1. single Al-for-Cu substitution in the uppermost atomic plane of Cu(100): RPBE on rescaled rev-vdW-DF2 geometries (remark: the same calculation in rev-vdW-DF2 missed its lab check on pure metals) E_f(Al_Cu) with respect to solid Al and Cu -0.57 eV, energy change on moving the impurity to this site from an equivalent site 5.4 Å below the surface 0.12 eV
2. C2H4* dissociation to 2 CH2* on the Si/Ti termination of Ti5Si3(0001): r2SCAN+rVV10//rev-vdW-DF2 (remark: the same calculation in rev-vdW-DF2 missed its lab check; run without spin, with rev-vdW-DF2's change with spin added; the program warned about an electronic state) forward barrier E_a,fwd, referenced to the adsorbed reactant 1.32 eV, TS energy vs. gas-phase reactant -0.79 eV
3. InGaZnO4 (amorphous), O atom (of those within 4 Å) whose 1s level changes most at an O vacancy (charge 0): LAK with a full core hole on r2SCAN geometries (remark: such values missed their lab check; a learned potential made the glass; some sites may ionize in a larger cell; some sites include a lasting rearrangement of the glass) O K-edge onset (σ = 0.25 Mb, 1 eV broadening, calibrated to expt. ZnO peak, avg. of 64 sites) 531.72 eV, onset energy E_onset of the O K absorption edge at 0.25 Mb (smallest of 64 site values, 1 eV broadening, calibrated against the measured ZnO peak) 530.59 eV, O K-edge XANES onset energy (maximum across 64 sites, 0.25 Mb cross-section criterion, 1 eV broadening, energy scale aligned with the measured ZnO peak) 532.79 eV, SD (1σ) of the O K-edge XANES onset energy over 64 sites 0.49 eV, O K-edge absorption onset averaged over the 3 sites bonded to 2 Ga and 1 Zn (0.25 Mb threshold, 1 eV broadening, calibrated to the measured ZnO peak) 532.49 eV, O K-edge absorption onset averaged over the 6 sites bonded to 1 Ga and 2 Zn (0.25 Mb threshold, 1 eV broadening, calibrated to the measured ZnO peak) 531.85 eV
4. Al (Fm-3m), interstitial N at the intrinsic stacking fault on (111): r2SCAN (VASP) Bader charge of N at the lowest-energy site in the fault -2.5 e, minimum N–Al separation for the most stable site within the fault 1.855 Å, Bader charge of N far from the fault -2.5 e, shortest nearest-neighbour distance d(N–Al) at a site remote from the fault 1.852 Å, V_rel (far from the fault) 11.6 Å^3
5. aqueous conversion of [Cu(H3SiO4)(H2O)] (linear, singlet, ligand bound by 1 O, protonated at O ×3) to [Cu(H3SiO4)(H2O)2] (T-shaped, singlet, ligand bound by 1 O, protonated at O ×3), balanced by liquid water; ligand, in any protonation state: silicate: ωB97M-V/SMD//B3LYP-D4 with 12 explicit outer waters and a learned potential's vibrations (remark: not checked against measurements; unsure by about 10 kJ/mol) ΔG° at 25 °C 4.0 kJ mol⁻¹
6. the reaction AlClF* → AlCl* + F* on Al-terminated γ-TiAl(110): r2SCAN+rVV10//rev-vdW-DF2 (remark: this method puts whole depositions too far uphill; the slab's lower magnetic state isn't used) ΔE_r (each adsorbed species calculated separately) 0.44 eV
7. vapor-phase oxidative addition (OA) step RhCl(CO)2 + SiH4 → RhH(SiH3)Cl(CO)2: ωB97M-V//ωB97X-D3(BJ) Eckart tunnelling correction κ for the highest-energy TS at 100 °C 1, Eckart tunnelling correction κ for the highest-energy TS at 200 °C 1, Eckart tunnelling correction κ for the highest-energy TS at 300 °C 1, Eckart tunnelling correction κ for the highest-energy TS at 400 °C 1
8. Pt substituting for one Mo atom at a depth of 1.5 Å in Si-terminated Mo3Si(110), Pt moves off-site on relaxation: rev-vdW-DF2 vertical position of Pt above the clean surface's outermost atoms -0.04 Å, Δr(Pt) relative to the lattice site 1.49 Å, Pt–Si nearest-neighbour distance 2.35 Å, Pt–Mo nearest-neighbour distance 2.70 Å, partial charge on Pt from Bader analysis -1.15 e, Δr_max (host atoms) 0.19 Å
9. substitutional N on the O site in amorphous Ga-Zn-O (Ga:Zn = 1:2), charge 0, with N bonded to Zn at 1.95 Å, Zn at 1.98 Å, Zn at 2.02 Å, Zn at 2.05 Å: r²SCAN (remark: a learned potential made the glass) Bader charge of that N -1.16 e
10. unsupported 7-cation-layer slab model of the (01-12) surface of α-Al2O3 (corundum, R-3c), indices in the a, b, c = 4.8, 4.8, 13.0 Å setting, adsorbate-free: r2SCAN+rVV10 (remark: not checked against measurements) surface stress f along the 4.75 Å cell axis (f > 0 for tension) -1.24 N/m, in-plane surface stress normal to the 4.75 Å lattice vector (positive = tensile) 0.86 N/m, shear surface stress along the 4.75 Å cell edge (absolute value) 0.58 N/m
11. short-circuited TiN(111)/Al0.67Sc0.33N(0001)/TiN(111) capacitor with a wurtzite film and Ti-terminated electrodes, 6 cation layers, ordered alloy whose minority cations form zigzag chains, rocksalt TiN pseudomorphic to the film, single ferroelectric domain, abrupt junctions: RPBE on r2SCAN+rVV10 geometries (remark: not checked against measurements; the electrode is strained by up to 5.6%; the film is so thin that its interfaces distort its middle) internal electric field along the film normal (positive along the polarization) 10.4 MV/cm
12. Au5Sr (P6/mmm): LAK (remark: not checked against measurements) S_F, summed over both spins 24.6 Å⁻², v_F (Fermi-surface average) 10.5 ×10⁵ m/s, electronic density of states at the Fermi energy, N(E_F) 0.332 states/(eV atom)